When C_Ti in C49-TiSi2(021) (Si termination, site depth 4.5 Å) (axes a < c < b, C relaxes off the site) is calculated with r2SCAN+rVV10 on rescaled rev-vdW-DF2 geometries (remark: the same calculation in rev-vdW-DF2 missed its lab check on pure metals; the real surface would probably be partly covered by its own adatoms), the ΔE_f(C_Ti) vs. CH4(g) − 2 H2(g) and solid Ti is 5.92 eV.

When a single Ga dopant replacing a host atom 5.4 Å under the Cu(100) surface is calculated with RPBE on rescaled rev-vdW-DF2 geometries (remark: the same calculation in rev-vdW-DF2 missed its lab check on pure metals), the reaction energy of Ga-for-Cu substitution by GaH3 gas, with 3/2 H2(g) and solid Cu as by-products is -1.53 eV.

We ran BEEF-vdW on rescaled rev-vdW-DF2 geometries on a single Cl_Si defect 2.7 Å beneath the Si-terminated IrSi(011) surface (shortest axis b, longest axis c) (remark: the same calculation in rev-vdW-DF2 missed its lab check on pure metals; a whole plane shifted sideways, so it may depend on the slab's size) and found that its E_f(Cl_Si) vs. HCl(g) − 0.5 H2(g) and solid Si is 4.85 eV.

We ran rev-vdW-DF2 on one I atom filling a single Si vacancy in the top atomic layer of the Si-terminated (10-12) facet of TaSi2 (I shifts off the site during geometry optimization) (remark: this method missed its lab check on pure metals) and found that its E_f(I_Si) vs. HI(g) − 0.5 H2(g) and solid Si is -1.12 eV and its segregation energy E_seg with respect to the same type of site at a depth of 4.2 Å (negative if this site is favoured) is -4.65 eV.

When a single Cu_Ir defect on a site 0.7 Å under the stepped (211) surface of Ir is calculated with BEEF-vdW on rescaled rev-vdW-DF2 geometries (remark: the same calculation in rev-vdW-DF2 missed its lab check on pure metals), the substitutional energy of Cu at the Ir site (μ_Cu and μ_Ir from the pure solids) is 0.00 eV and the segregation energy E_seg with respect to the same type of site at a depth of 4.6 Å (negative if this site is favoured) is -0.56 eV.

We ran rev-vdW-DF2 on one hafnium atom incorporated on the nickel sublattice of NiSi at 0.3 Å below the Ni/Si-terminated (111) face (b < a < c setting, Hf relaxes off-site) (remark: this method missed its lab check on pure metals) and found that its formation energy of substitutional Hf on the Ni site, referenced to solid Hf and ferromagnetic solid Ni is 0.41 eV.

When a single C_Mo defect on a site 2.3 Å under the stepped (321) surface of Mo (C shifts off the site during geometry optimization) is calculated with r2SCAN+rVV10 on rescaled rev-vdW-DF2 geometries (remark: the same calculation in rev-vdW-DF2 missed its lab check on pure metals; a host atom moved far off its site), the ΔE_f(C_Mo) vs. CH4(g) − 2 H2(g) and solid Mo is 2.44 eV and the segregation energy E_seg with respect to the same type of site at a depth of 4.0 Å (negative if this site is favoured) is -1.70 eV.

We ran BEEF-vdW on rescaled rev-vdW-DF2 geometries on Al-terminated Al3Ta(110) with one Ta atom 1.3 Å below the surface replaced by B (B shifts off the site during geometry optimization) (remark: the same calculation in rev-vdW-DF2 missed its lab check on pure metals) and found that its reaction energy of B-for-Ta substitution by BH3 gas, with 3/2 H2(g) and solid Ta as by-products is 2.32 eV and its segregation energy E_seg with respect to the same type of site at a depth of 4.0 Å (negative if this site is favoured) is -0.07 eV.

We ran rev-vdW-DF2 on Si-terminated NbSi2(10-12) with one Nb atom 1.2 Å below the surface replaced by W (remark: this method missed its lab check on pure metals) and found that its substitutional energy of W at the Nb site (μ_W and μ_Nb from the pure solids) is 0.74 eV and its segregation energy E_seg with respect to the same type of site at a depth of 4.1 Å (negative if this site is favoured) is 0.00 eV.

When a single Ti dopant replacing a host atom 2.2 Å under the Ta(110) surface is calculated with BEEF-vdW on rescaled rev-vdW-DF2 geometries (remark: the same calculation in rev-vdW-DF2 missed its lab check on pure metals), the substitutional energy of Ti at the Ta site (μ_Ti and μ_Ta from the pure solids) is 0.14 eV and the segregation energy E_seg with respect to the same type of site at a depth of 4.6 Å (negative if this site is favoured) is -0.04 eV.

We ran RPBE on rescaled rev-vdW-DF2 geometries on Hf in place of one Ni atom 3.8 Å below the Ni-terminated δ-Ni2Si(100) surface (axes b < a < c) (remark: the same calculation in rev-vdW-DF2 missed its lab check on pure metals; the clean slab may be magnetic; a whole plane shifted sideways, so it may depend on the slab's size) and found that its formation energy of substitutional Hf on the Ni site, referenced to solid Hf and ferromagnetic solid Ni is 0.97 eV.

We ran r2SCAN+rVV10 on rescaled rev-vdW-DF2 geometries on one fluorine atom incorporated on the cobalt sublattice of CoSi at 4.3 Å below the Co/Si-terminated (100) face (remark: the same calculation in rev-vdW-DF2 missed its lab check on pure metals; the slab may have a lower magnetic state; the clean slab may be magnetic) and found that its substitution energy with F referenced to HF(g) − ½ H2(g) and Co to ferromagnetic bulk Co is 3.86 eV.

We ran RPBE on rescaled rev-vdW-DF2 geometries on O in place of one Mo atom 4.6 Å below the Si-terminated hexagonal MoSi2(10-11) surface (O relaxes off the site) (remark: the same calculation in rev-vdW-DF2 missed its lab check on pure metals) and found that its formation energy of substitutional O on the Mo site relative to H2O(g) − H2(g) and Mo(s) is 3.58 eV.

When B in place of one W atom in the top plane of the W(100) surface (B relaxes off the site) is calculated with RPBE on rescaled rev-vdW-DF2 geometries (remark: the same calculation in rev-vdW-DF2 missed its lab check on pure metals), the reaction energy of B-for-W substitution by BH3 gas, with 3/2 H2(g) and solid W as by-products is -1.47 eV and the segregation energy E_seg with respect to the same type of site at a depth of 4.6 Å (negative if this site is favoured) is -3.57 eV.

We ran rev-vdW-DF2 on a single Br_Rh defect on a site 2.2 Å under the stepped (211) surface of Rh (remark: this method missed its lab check on pure metals) and found that its E_f(Br_Rh) vs. HBr(g) − 0.5 H2(g) and solid Rh is 2.77 eV and its segregation energy E_seg with respect to the same type of site at a depth of 4.5 Å (negative if this site is favoured) is -0.40 eV.

We ran rev-vdW-DF2 on a single Co dopant replacing a host atom 4.2 Å under the Ru(0001) surface (remark: this method missed its lab check on pure metals; a lower magnetic state may have been missed) and found that its formation energy of substitutional Co with respect to elemental solid Ru and ferromagnetic bulk Co is 0.36 eV.

When one Cl atom filling a single Al vacancy in the top atomic layer of the Al-terminated (110) facet of Al3Ti (Cl shifts off the site during geometry optimization) is calculated with BEEF-vdW on rescaled rev-vdW-DF2 geometries (remark: the same calculation in rev-vdW-DF2 missed its lab check on pure metals), the E_f(Cl_Al) vs. HCl(g) − 0.5 H2(g) and solid Al is -0.41 eV and the segregation energy E_seg with respect to the same type of site at a depth of 5.4 Å (negative if this site is favoured) is -2.91 eV.

When the CoSi2(110) slab with one Cl atom substituted at the Si site 3.8 Å below its Co/Si-terminated surface is calculated with RPBE on rescaled rev-vdW-DF2 geometries (remark: the same calculation in rev-vdW-DF2 missed its lab check on pure metals), the E_f(Cl_Si) vs. HCl(g) − 0.5 H2(g) and solid Si is 3.65 eV.

When S substituting for one W atom at a depth of 1.2 Å in Si-terminated tetragonal WSi2(112) (S shifts off the site during geometry optimization) is calculated with rev-vdW-DF2 (remark: this method missed its lab check on pure metals; metastable, as the impurity lies over 1 eV lower away from the site), the formation energy of substitutional S on the W site relative to H2S(g) − H2(g) and W(s) is 2.01 eV and the segregation energy E_seg with respect to the same type of site at a depth of 5.1 Å (negative if this site is favoured) is -1.93 eV.

When Cl in place of one Si atom 5.4 Å below the Sc-terminated ScSi(010) surface (axes c < a < b) is calculated with RPBE on rescaled rev-vdW-DF2 geometries (remark: the same calculation in rev-vdW-DF2 missed its lab check on pure metals; run without spin, though it may be magnetic), the E_f(Cl_Si) vs. HCl(g) − 0.5 H2(g) and solid Si is 1.53 eV.

We ran RPBE on rescaled rev-vdW-DF2 geometries on a single P dopant replacing a host atom 2.2 Å under the Nb(110) surface (remark: the same calculation in rev-vdW-DF2 missed its lab check on pure metals) and found that its reaction energy of P-for-Nb substitution by PH3 gas, with 3/2 H2(g) and solid Nb as by-products is -0.47 eV and its segregation energy E_seg with respect to the same type of site at a depth of 4.6 Å (negative if this site is favoured) is 0.44 eV.

When the CsCl-type RuSi(110) slab with one S-for-Ru substitution 2.2 Å below its Ru/Si-terminated surface is calculated with r2SCAN+rVV10 on rescaled rev-vdW-DF2 geometries (remark: the same calculation in rev-vdW-DF2 missed its lab check on pure metals; metastable, as the impurity lies over 1 eV lower away from the site), the formation energy of substitutional S on the Ru site relative to H2S(g) − H2(g) and Ru(s) is 4.43 eV and the segregation energy E_seg with respect to the same type of site at a depth of 4.2 Å (negative if this site is favoured) is -0.36 eV.